## NaFeGe2O6 pyroxene, 600 K
r2SCAN+U results
frequency below which heat is carried in 100 nm grains (50%): 75 cm-1
frequency below which heat is carried in 100 nm grains (90%): 336 cm-1

## TbTaO4 in C2/c, at 600 K
r²SCAN results
frequency below which heat is carried in 100 nm grains (50%): 84 cm-1
frequency below which heat is carried in 100 nm grains (90%): 412 cm-1

## ScAs3O9 in Cc, monoclinic, 600 K
r²SCAN results
frequency below which heat is carried in 100 nm grains (50%): 41 cm-1
frequency below which heat is carried in 100 nm grains (90%): 256 cm-1

## beta-HfB2O5, 600 K
r²SCAN results
frequency below which heat is carried in 100 nm grains (50%): 93 cm-1
frequency below which heat is carried in 100 nm grains (90%): 627 cm-1

## AlP (aluminum phosphide) in P42/mnm, tetragonal, 300 K
r²SCAN results
frequency below which heat is carried in 100 nm grains (50%): 131 cm-1
frequency below which heat is carried in 100 nm grains (90%): 277 cm-1

## Eu2MnSi2O7 in P-421m, at 300 K
r2SCAN+U results
frequency below which heat is carried in 100 nm grains (50%): 41 cm-1
frequency below which heat is carried in 100 nm grains (90%): 222 cm-1

## double perovskite LiLa2RuO6, 300 K
r²SCAN results
frequency below which heat is carried in 100 nm grains (50%): 56 cm-1
frequency below which heat is carried in 100 nm grains (90%): 178 cm-1

## Li4SrN2 in I41/amd, tetragonal, 300 K
r²SCAN results
frequency below which heat is carried in 100 nm grains (50%): 159 cm-1
frequency below which heat is carried in 100 nm grains (90%): 406 cm-1

## Sr4AsPBr2 in P2/m, monoclinic, 600 K
r2SCAN+rVV10 results
frequency below which heat is carried in 100 nm grains (50%): 53 cm-1
frequency below which heat is carried in 100 nm grains (90%): 139 cm-1

## Sr4FeRuO8 in Cmmm, orthorhombic, 600 K
r2SCAN+U results
frequency below which heat is carried in 100 nm grains (50%): 74 cm-1
frequency below which heat is carried in 100 nm grains (90%): 347 cm-1

## Sc4BCl6 in Pbam, at 600 K
r²SCAN results
frequency below which heat is carried in 100 nm grains (50%): 79 cm-1
frequency below which heat is carried in 100 nm grains (90%): 183 cm-1

## Ba3MgNb2O9 (barium magnesium niobate) in P-3m1, trigonal, 600 K
r²SCAN results
frequency below which heat is carried in 100 nm grains (50%): 82 cm-1
frequency below which heat is carried in 100 nm grains (90%): 332 cm-1